DFT results

[HSE06+D3(BJ)] a regular Sn-Al bond with added H near the interface of amorphous Al2O3 on SnO(001), 0.7 Å into the SnO from interface 1 (remark: one site in one model; one charge is only metastable; the passivant doesn't stay bonded at the defect; the defect moves or rebonds away from this site; this method missed its lab check): Et − Ev (+1/-1), SnO = 0.57 eV